Calculated properties

When an In atom (bonded to 6 O; 3.93 Å from the defect) at interstitial H (charge -1; as H on metal; nearest metals Ga at 1.6 Å, Ga at 2.4 Å, Ga at 2.7 Å, Ga at 2.8 Å and Zn at 3.4 Å) in amorphous In-Ga-Zn-O (In:Ga:Zn = 1:2:1) is calculated with HSE06 on r2SCAN geometries (remark: such values missed their lab check, which had only other elements; a learned potential made the glass; usually not the lowest form at this charge), the indium-115 quadrupolar coupling C_Q is 142 MHz.

We ran RPBE on rescaled rev-vdW-DF2 geometries on Cu in place of one Si atom 1.4 Å below the Si-terminated NiSi2(111) surface (remark: the same calculation in rev-vdW-DF2 missed its lab check on pure metals) and found that its formation energy of substitutional Cu on the Si site (referenced to the elemental solids) is 0.23 eV and its segregation energy relative to the equivalent site 4.6 Å below the surface (negative if this site is favored) is 0.43 eV.

We ran r2SCAN on r2SCAN+rVV10 geometries on a C atom (in C7H10Pt; bonded to H and 2 C, and to 2 Co of the surface) of reacted Pt(MeCp)Me3 (split into C7H10Pt (on Co) and 2 × CH3 (on Co)) on bare Co(0001) (coverage 1.19 per nm²) (remark: other products may be lower) and found that its ground-state partial charge on C from Bader analysis is -0.29 e, its final-state Bader charge of C, including the core-hole charge is -1.18 e and its adsorbate Bader electron gain in the core-hole state (overstates charge transfer) is 0.87.

When the splitting of the Ge–Ge bond of the SiGe model cluster Ge(GeH3)(SiH3)(OH)-GeH3 in water with HF2⁻ as the etching species (extra explicit waters: 3, etchant: 1 M, mechanism: direct (no adduct), path: alternative to the lowest found) is calculated with PBE0-D3(BJ)/SMD//B3LYP-D4 (remark: this method missed its lab check; rough, as a constrained structure stands in for a saddle; ωB97M-V's barriers for Ge and SiGe are far above those from measured etch rates), the activation free energy at 25 °C (largest rise from the reactants or any earlier minimum) is 141.2 kJ/mol.

We ran ωB97X-D3(BJ) on gaseous Bi(NMe2)3 (name: tris(dimethylamido)bismuth) and found that its E_ZPE is 6.697 eV.

When gaseous Ga(C4H10NO)(Me)2 (C4H10NO has SMILES CNCCC[O-]) (from the crystal with space group P21, 2 formula units per primitive cell) is calculated with rev-vdW-DF2, the permanent electric dipole moment (μ) is 4.76 D, the lowest harmonic vibrational wavenumber is 51 cm-1, the average gallium–oxygen bond length is 1.863 Å, the average gallium–carbon bond length is 1.977 Å and the average gallium–nitrogen bond length is 2.168 Å.

We ran rev-vdW-DF2 on the band of the antisymmetric deformation of CH3 bonded to Si (2 modes per cell) at the reacting site after the step SiH3CH3(g) → SiH2CH3* + H* (at an adatom and the nearest rest atom (bare Si and bare Si)) on clean Si(111)-2×2 with adatoms (cell area 1.5 nm²) (remark: not checked against measurements; the product may have lower forms) and found that its infrared intensity per cell for polarization perpendicular to the surface is 0.5 km/mol.

When As_{i} in bixbyite diindium trioxide is calculated with r2SCAN with HSE06 band edges + a hydrogenic model with r2SCAN's band mass (remark: a lower state may be missing; the host's gap may be too narrow), the transition level ε(2+/+) measured from the VBM is 2.50 eV, the transition level ε(2+/+) measured down from the CBM is 0.10 eV, the transition level ε(+/0) measured from the VBM is 2.58 eV and the transition level ε(+/0) measured down from the CBM is 0.03 eV.